Computed values

MS1 gives K$_2$Al$_2$Po$_3$Te (Fmm2, #42) a hole mass (harmonic mean over directions) of 0.557 m_e.
r2SCAN+D3(BJ) predicts that ordered Hf$_{0.5}$Ti$_{0.5}$GeC$_2$ (P3m1, #156) (remark: doubtful) has a hole mass (harmonic mean over directions) of 1.380 m_e.
BEEF-vdW predicts that ordered Mg$_{0.25}$Cd$_{0.25}$Zn$_{0.5}$S (Cm, #8) has a hole mass (harmonic mean over directions) of 0.473 m_e and an energy of mixing from CdZnS2 and MgZnS2 in the Cm structure of 1.857 meV/atom.
r2SCAN predicts that CaSF (C2/m, #12) (remark: doubtful) has a hole mass (harmonic mean over directions) of 1.155 m_e.
r2SCAN+D4 gives ThOHCl (R-3m) a hole mass (harmonic mean over directions) of 0.973 m_e.
LDA gives MgSnPAs (Cc, #9) a hole mass (harmonic mean over directions) of 0.189 m_e.
r2SCAN+D3(BJ) gives HfSnS3Se (Pm) (remark: doubtful: the gap is so narrow that the bands may be inverted) a hole mass (harmonic mean over directions) of 0.965 m_e.
HISS predicts that β-cobalt pyroarsenate (remark: doubtful) has a hole mass (harmonic mean over directions) of 3.847 m_e.
HSE06 gives Cd$_3$In$_2$GaSb$_3$S$_3$ (Cm, #8) a hole mass (harmonic mean over directions) of 0.133 m_e and an energy of mixing from CdGaSbS and CdInSbS in the R3m structure of -0.636 meV/atom.
PBEsol gives K$_2$PbHgCl$_6$ (R3, #146) a hole mass (harmonic mean over directions) of 0.710 m_e, a shear modulus (Hill average) of 6.12 GPa, a Young's modulus (Hill average) of 17.05 GPa, an elastic constant C11 of 39.99 GPa, an elastic constant C12 of 27.63 GPa and an elastic constant C13 of 22.18 GPa.
PBEsol predicts that ordered In$_{0.2}$Al$_{0.8}$As$_{0.8}$Sb$_{0.2}$ (I$\bar{4}$m2, #119) has a hole mass (harmonic mean over directions) of 0.175 m_e, a shear modulus (Hill average) of 33.87 GPa, a Young's modulus (Hill average) of 86.47 GPa, an elastic constant C11 of 117.2 GPa and an elastic constant C12 of 28.02 GPa.
LDA predicts that Ba2GaSbO6 (Fm-3m) (remark: doubtful) has a hole mass (harmonic mean over directions) of 0.984 m_e.
PBEsol+D3 predicts that KAlSeTe (I2$_1$2$_1$2$_1$, #24) has a hole mass (harmonic mean over directions) of 0.580 m_e.
LDA predicts that ZnGa$_2$SnN$_4$ (I$\bar{4}$2m, #121) has a hole mass (harmonic mean over directions) of 0.237 m_e.
r2SCAN+D3(BJ) gives SbNSe (P2$_1$/c, #14) (remark: doubtful: it relaxed to a cell whose proportions differ from the given one's by over 8%) a hole mass (harmonic mean over directions) of 0.471 m_e and a highest zone-centre vibration of the computed cell of 2407 cm⁻¹.
r2SCAN predicts that KLiZrF$_6$ (P312, #149) (remark: doubtful) has a hole mass (harmonic mean over directions) of 7.518 m_e.
r2SCAN gives Rb$_2$KTlI$_4$ (P2/m, #10) (remark: doubtful) a hole mass (harmonic mean over directions) of 1.747 m_e.
r2SCAN+D3(BJ) gives Ba$_2$Mg$_2$O$_2$SeTe (P3m1, #156) a hole mass (harmonic mean over directions) of 0.527 m_e.
optB88-vdW predicts that Rb4H4TeSSe2 (Cm) has a hole mass (harmonic mean over directions) of 0.828 m_e.
rSCAN gives CdSnGeZnO4 (Pm) a hole mass (harmonic mean over directions) of 0.755 m_e.
optB86b-vdW predicts that ZnIn$_4$P$_4$S (R3m, #160) has a hole mass (harmonic mean over directions) of 0.151 m_e.
r2SCAN+D3(BJ)-ATM predicts that TiRbKF4Cl2 (Cm) (remark: doubtful) has a hole mass (harmonic mean over directions) of 4.929 m_e.
r2SCAN+D3(BJ) gives Rb2K2Sr3CaAs4 (Fmm2) a hole mass (harmonic mean over directions) of 0.915 m_e.
HSE06 predicts that CuIn$_2$SbSe$_2$ (I$\bar{4}$m2, #119) (remark: doubtful: the gap is so narrow that the bands may be inverted) has a hole mass (harmonic mean over directions) of 0.097 m_e.